InGaZnO<sub>4</sub> with an amorphous structure, O atom (bonded to 1 In and 2 Ga; 2.27 Å from the defect) at an O vacancy holding one H (charge -1; as H on metal; the missing O was bonded to 3 In and 1 Ga; nearest metals Ga at 2.0 Å, Ga at 2.2 Å, In at 2.3 Å, In at 2.3 Å and In at 2.9 Å) | r2SCAN (remark: such values missed their lab check; a learned potential made the glass; metals trap two of the electrons, and in HSE06 such forms are almost never as stable as charge +1; includes a lasting rearrangement of the glass; the sign means little, as η is near 1) | ¹⁷O QCC (C_Q) 4.14 MHz | quadrupolar asymmetry parameter η<sub>Q</sub> 1
the reaction SiI4* → SiI3* + I* on Ni-terminated δ-Ni2Si(100) (axes b < a < c) | rev-vdW-DF2 (remark: not checked against measurements) | reaction energy E<sub>rxn</sub>, non-interacting separate adsorbates -2.16 eV
bare, unpassivated (0001) surface of the α polymorph of Al<sub>2</sub>O<sub>3</sub>, P atom (bonded to 3 H, and to Al of the surface) of intact adsorbed PH3, surface coverage 0.73 nm⁻² | r²SCAN ΔSCF on r²SCAN+rVV10 geometries (remark: its lab check passed, but had no case like this) | P 2p3/2 XPS binding energy referred to the vacuum level of the surface before adsorption and calibrated to a single measured peak 137.76 eV
amorphous In-Ga oxide (In:Ga = 2:1), O atom (neighbours Ga at 1.87 Å (which has 3 O), Ga at 2.08 Å (6 O), In at 2.19 Å (5 O), In at 2.39 Å (6 O); 2.68 Å from the defect) at an O vacancy (charge +1; the missing O was bonded to 2 In and 1 Ga; nearest metals Ga at 1.8 Å, In at 2.2 Å, In at 2.6 Å, In at 3.2 Å and In at 3.4 Å) | LAK on r²SCAN geometries (remark: a learned potential made the glass; it may ionize in a larger cell; this form is never the stable one in HSE06) | site-projected s spin magnetisation (PAW sphere) 0.007 electrons | p-electron spin moment of the atom within its PAW sphere 0.050 electrons
Ta(CH<sub>3</sub>)<sub>2</sub>NCl<sub>2</sub> adsorbed on the N-terminated (10-11) surface of ε-TaN | rev-vdW-DF2 (remark: some starts fell apart, so it may be short-lived) | r(Ta–N) within the adsorbate 1.90 Å
WF<sub>4</sub> on W(110) | RPBE//rev-vdW-DF2 (remark: the same calculation in rev-vdW-DF2 missed its lab check on binding energies) | harmonic ΔG<sub>ads</sub> at 200 °C, 10 Pa -1.83 eV | harmonic ΔG<sub>ads</sub> at 300 °C, 10 Pa -1.55 eV | harmonic ΔG<sub>ads</sub> at 400 °C, 10 Pa -1.28 eV
substrate-free HfO<sub>2</sub> film with a thickness of 6 cation layers, cut parallel to the (001) plane of the polar Pca21 crystal, polar axis: c, cell area: 26 Å², HF uptake: 1 per face per cell, face labels: as-cut polarization | r²SCAN+rVV10 (remark: not checked against measurements; the film left that phase as it relaxed, and what it became depends on the search) | average M–F_2c bond length on the positive polar face 2.13 Å | average Bader charge of 2-fold coordinated F on the positive polar surface -0.77 e | average M–O_2c bond length on the positive polar face 1.96 Å | average Bader charge of 2-fold coordinated O on the positive polar surface -1.19 e | average M–O_3c bond length on the positive polar face 2.13 Å | average Bader charge of 3-fold coordinated O on the positive polar surface -1.33 e
gas-phase dissociation Si(O)Me → SiO + CH3 | B2GP-PLYP-D3(BJ)//ωB97X-D3(BJ) (remark: not checked against measurements) | ΔE<sub>diss</sub>(0 K) 0.91 eV
free-standing (100) slab of antipolar orthorhombic (Pbca) Hf<sub>0.5</sub>Zr<sub>0.5</sub>O<sub>2</sub> with 6 cation layers, indexed with a = 10.0 Å, b = 5.2 Å, c = 5.1 Å, alternating Hf/Zr layers, coverage of 2 H<sub>2</sub>O per 27 Å² surface cell on each side | HSE06 on r²SCAN+rVV10 geometries (remark: not checked against measurements; sensitive to the arrangement of H; the k-mesh can miss a band edge) | ionisation energy (mean of both faces) 8.07 eV | mean electron affinity of the two faces 2.40 eV | calculated band gap E<sub>g</sub> (counting any surface states) 5.67 eV
aqueous SiH(OH)-Si + H2O reaction (Si–Si cleavage, (100)-like edge of the H-capped Si10 cage), direct pathway with no adduct intermediate, in pure water, 3 extra water molecules treated explicitly | ωB97M-V/SMD//B3LYP-D4 (remark: this method missed its lab check) | Gibbs free energy of activation ΔG‡ at 25 °C for the greatest climb from the reactants or any previously reached minimum 78.9 kJ mol⁻¹ | log₁₀(k<sub>TST</sub>/s⁻¹) per bond (pure H₂O, 25 °C) -1.0
V_O near the interfaces of SiO<sub>2</sub> on polar-terminated GaN, 3.0 Å into the amorphous SiO2 from interface 1, the Ga face, (0001), of GaN against SiO2, total charge 0, reaction: Si-Si + H2 → Si-H + H-Si | r²SCAN+rVV10 + transition-state theory with a kT/h prefactor (remark: one path at one site in one model; may include a change elsewhere in the stack; not checked against measurements) | log10 k<sub>f</sub> (k<sub>f</sub> in s⁻¹, ZPE-corrected) at 125 °C -19.5 | log10 k<sub>f</sub> (k<sub>f</sub> in s⁻¹, ZPE-corrected) at 400 °C -6.0 | log10(k<sub>rev</sub>/s⁻¹) with zero-point energy correction at 125 °C -18.7 | log10(k<sub>rev</sub>/s⁻¹) with zero-point energy correction at 400 °C -5.6
interface in the body-centred cubic W(110)/CsCl-type RhAl(110) stack, stack given from the bottom upwards, 11:6 matched surface cells, coherency strain up to 0.9%, azimuthal misorientation 9° between successive crystals' close-packed rows | RPBE (remark: the same calculation in r2SCAN missed its lab check; an idealized interface) | interfacial work of adhesion, RhAl overlayer on W 3.26 J/m2
the reaction Rh(acac)3* → Rh(CH3C(O)CHC(CH2)O)(acac)2* + H* on Rh(111) precovered with 3.8 NH per nm², 1.57 nm² cell, acac: acetylacetonate | RPBE//rev-vdW-DF2 | ΔΔE_TS (covered − clean, each vs. gas phase) 1.03 eV
B-precovered Ir(111) (23.3 × 10¹⁴ B cm⁻²): H<sub>2</sub>* → 2 H*, slab cell with a surface area of 1.03 nm² | optB88-vdW//rev-vdW-DF2 (remark: not checked against measurements; the search may have missed a lower arrangement of the layer) | reaction energy E<sub>rxn</sub>, non-interacting separate adsorbates -1.53 eV
bond cleavage in MoO<sub>2</sub>(NH<sub>2</sub>)Cl<sub>2</sub>* yielding MoO<sub>2</sub>(NH)Cl<sub>2</sub>* and H* on the Mo/N-terminated (001) facet of β-phase Mo<sub>2</sub>N | optB88-vdW//rev-vdW-DF2 (remark: the same calculation in rev-vdW-DF2 missed its lab check) | forward barrier E<sub>a</sub>,fwd, referenced to the adsorbed reactant 1.65 eV
orthorhombic Y<sub>11</sub>Ni<sub>4</sub>In<sub>9</sub> in Cmmm, no. 65, geometry optimized at the r²SCAN level, axis convention c < a < b | PBEsol | resistivity–mean free path product for transport along a, constant-λ approximation 44.7 ×10⁻¹⁶ Ω m² | ρλ along the b axis at constant λ 53.6 ×10⁻¹⁶ Ω m² | ρ₀λ product along c (constant mean free path approximation) 15.2 ×10⁻¹⁶ Ω m² | ρ×λ figure of merit (constant mean free path, from the isotropic average of the conductivity tensor) 28.1 ×10⁻¹⁶ Ω m²
amorphous SiO<sub>2</sub> surface with an OH density of 4.1 nm⁻², reaction O-H* + Ru(dmpd)2 → O-Ru(dmpd)* + Hdmpd (Ru(dmpd)2 = bis(2,4-dimethylpentadienyl)ruthenium) at a full inhibitor layer of bis(dimethylamino)dimethylsilane (bound by SiMe2(NMe2)2 + H* → SiC4H12N* + C2H7N; 2.1 per nm²), less one molecule per cell,, in-plane cell area 1.45 nm² | r²SCAN+rVV10 (remark: one patch of a glass that a learned potential made; the reference layer relaxed to a lower form; the slab has a lower form) | atoms-in-molecules (AIM) charge of the reacting O atom at the transition state -1.43 e | atoms-in-molecules (AIM) charge of the reacting H atom at the transition state 0.49 e | atoms-in-molecules (AIM) charge of the reacting Ru atom at the transition state 0.88 e | atoms-in-molecules (AIM) charge of the reacting C atom at the transition state -0.20 e
A15 Ta<sub>3</sub>Sb, relaxed using the r2SCAN functional | HSE06 | average carrier speed at the Fermi level 4.62 ×10⁵ m/s
Ti-site co-substituted SrTiO<sub>3</sub> perovskite (1 Ga + 1 Nb, 8-f.u. cell), most favorable arrangement found, cell and ions relaxed, space group P1, referred to pseudo-cubic axes a ≤ b ≤ c | LDA (remark: the same calculation in PBEsol on the r2SCAN+rVV10 structure missed its lab check) | high-frequency dielectric constant along a 5.85 | ion-clamped dielectric constant along b 5.84 | optical permittivity ε<sub>∞</sub> along c 5.95
amorphous In-Ga-O with In:Ga = 1:2, O atom (neighbours Ga at 1.92 Å (which has 6 O), In at 2.08 Å (6 O), In at 2.13 Å (5 O); 3.02 Å from the defect) at interstitial H (charge -1; as H on metal; nearest metals In at 1.8 Å, Ga at 2.1 Å, Ga at 3.1 Å, Ga at 3.4 Å and Ga at 3.7 Å) | HSE06 on r²SCAN geometries (remark: such values missed their lab check; a learned potential made the glass; usually not the lowest form at this charge) | ¹⁷O QCC (C_Q) 5.11 MHz | quadrupolar asymmetry parameter η<sub>Q</sub> 0.48
amorphous In-Ga-Zn oxide (In:Ga:Zn = 1:3:2), O atom (bonded to 1 In, 1 Ga and 1 Zn; 3.62 Å from the defect) at an O vacancy holding one H (charge -1; as H on metal; the missing O was bonded to 3 Ga and 1 Zn; nearest metals Ga at 2.0 Å, Ga at 2.2 Å, Ga at 2.4 Å, Zn at 2.4 Å and Ga at 3.0 Å) | HSE06 on r²SCAN geometries (remark: such values missed their lab check; a learned potential made the glass; it may ionize in a larger cell; metals trap two of the electrons, and in HSE06 such forms are almost never as stable as charge +1; includes a lasting rearrangement of the glass) | ¹⁷O QCC (C_Q) 5.28 MHz
gaseous SiEt(NMe2), name: (dimethylamido)(ethyl)silicon | PBE0-D3(BJ)//ωB97X-D3(BJ) (remark: not checked against measurements; more diffuse functions might bind the anion more; the ion is at best metastable) | electron affinity E(optimized neutral) − E(optimized anion) 0.02 eV | anion VDE 0.35 eV
acetylacetone (enol) adsorbed on bare β-Si3N4(0001), coverage 0.67 per nm², reacted: split into C5H7O2 (on N and Si) and H (on N), 1 O-H bond opened | ωB97M-V//r²SCAN+rVV10 (remark: not checked against measurements; the surface is metastable, as it has a lower form; other products may be lower) | energy change on reactive adsorption of the gas-phase molecule (negative if exothermic) -7.87 eV
bcc Mo(310) with a flat, clean surface, primitive surface cell | PBEsol + Boltzmann transport (remark: the same calculation in r2SCAN missed its lab check) | fraction of drift momentum lost in surface scattering, 1 - p (0 if specular) 0.570 | thickness-normalized surface resistivity contribution, Δρ·t per surface, thick film, current-direction average 6.80 μΩ cm nm | resistivity increase due to surface scattering times film thickness, per surface, for thick films carrying current along [001] 7.01 μΩ cm nm | resistivity increase due to surface scattering times film thickness, per surface, for thick films carrying current along [1-30] 6.58 μΩ cm nm | drift-momentum loss fraction 1 − p on electron scattering, as calculated before relaxation (specular = 0) 0.595 | resistivity size-effect coefficient per surface, Δρ × t, thick-film limit, diffuse limit (p = 0) 11.92 μΩ cm nm
gaseous WCl5, 10 Pa diluted in 100 Pa N<sub>2</sub> | CCSD(T)//PBE0-D3(BJ) (remark: not checked against measurements; spin-orbit coupling is treated only roughly; a ground state's spin is unsure) | lg of the equilibrium fraction of formula units occurring as monomers at 100 °C 0.0 | lg of the equilibrium fraction of formula units occurring as monomers at 200 °C 0.0 | lg of the equilibrium fraction of formula units occurring as monomers at 300 °C 0.0 | lg of the equilibrium fraction of formula units occurring as monomers at 400 °C 0.0
aqueous cleavage of the Si-O bond of Si(CH3)2(OSi(CH3)3)-OSi(CH3)3 by acid hydrolysis with H3O⁺, 3 additional explicit water molecules, 1 M etchant, direct pathway without adduct formation | PBE0-D3(BJ)/SMD//B3LYP-D4 (remark: this method missed its lab check; the vibrations don't confirm a saddle; probably too high, as the hydronium must stay beside the bond) | Gibbs free energy of activation ΔG‡ at 25 °C for the greatest climb from the reactants or any previously reached minimum 91.5 kJ mol⁻¹ | per-bond log10 TST rate (rate in s⁻¹) for 1 M etchant at T = 25 °C -3.2
amorphous phase of In-Ga-Zn-O with 2:1:2 cation stoichiometry, O atom (neighbours In at 2.14 Å (which has 5 O), In at 2.15 Å (6 O), In at 2.18 Å (6 O), Ga at 2.28 Å (5 O)), melt-quench model no. 4, without defects, 1 eV smearing, energy calibration from the experimental ZnO peak position | r²SCAN with half a core hole (remark: such values missed their lab check; a learned potential made the glass) | oxygen K-edge XAS onset (0.25 Mb cross-section threshold) 531.58 eV | centroid energy of the O K-edge absorption spectrum between 528 and 548 eV 538.17 eV | E<sub>peak</sub> (O K-edge XAS, peak 1 of 4) 534.0 eV | energy position of oxygen K-edge XANES peak 2 of 4 535.7 eV | O K-edge absorption peak energy (3rd of 4 peaks) 539.2 eV | O K-edge XANES peak energy (peak 4 of 4) 545.7 eV
pristine RuAl(110), C atom (in C4O4W; bonded to O and W; one of 3 alike) of reacted W(CO)6 (split into C4O4W (on Al and Ru) and 2 × CO (on Ru)), surface coverage 1.00 nm⁻² | r²SCAN ΔSCF on r²SCAN+rVV10 geometries (remark: its lab check passed, but had no case like this; other products may be lower) | C 1s core-electron binding energy (CEBE) from E<sub>F</sub> on a scale anchored to one measured line 285.16 eV
Si-for-Ni substitution at the coincidence-site-lattice interface of NiAl(110) with O-terminated α-quartz SiO<sub>2</sub>(0001), solute coverage 1 atom per 1.74 nm², 15:8 coincidence cell, 30° rotation, SiO<sub>2</sub> strained 2.9% and 0.8% | RPBE (remark: not checked against measurements; an idealized interface, with no sites tried inside the SiO2; the partner has distorted) | energy change on moving the solute from a substitutional site in bulk NiAl to the most stable segregation site -3.01 eV
amorphous In-Ga-Zn oxide (In:Ga:Zn = 1:1:2), H atom (neighbours Zn at 1.67 Å (which has 3 O), In at 1.88 Å (4 O); nearest O at 2.71 and 2.73 Å) at interstitial H (charge -1; as H on metal; nearest metals Zn at 1.7 Å, In at 1.9 Å, Zn at 2.7 Å, Ga at 2.9 Å and Zn at 3.4 Å) | r2SCAN (remark: such values missed their lab check, which had only other elements; a learned potential made the glass; usually not the lowest form at this charge; includes a lasting rearrangement of the glass) | C_Q(²H) 0.061 MHz | quadrupolar asymmetry parameter η<sub>Q</sub> 0.27
homogeneous gas-phase protolytic reaction between ScCl<sub>3</sub> and HI producing ScCl<sub>2</sub>I and HCl | ωB97X-D3(BJ) | distance between the newly bonded Sc and I atoms in the first product 2.61 Å | Mayer bond order between the newly bonded Sc and I atoms in the first product 1.16 | Hirshfeld charge of Sc in the first product 0.62 e | length of the newly formed H–Cl bond in the second product 1.28 Å | Mayer's bond order for the new hydrogen-chlorine bond in the second-listed product 0.99
gas-phase DEA reaction RuOCl2 + e⁻ → RuCl2⁻ + O | PBE0-D3(BJ)//ωB97X-D3(BJ) (remark: not checked against measurements; a ground state's spin is unsure) | reaction threshold energy from thermochemistry at 0 K 1.57 eV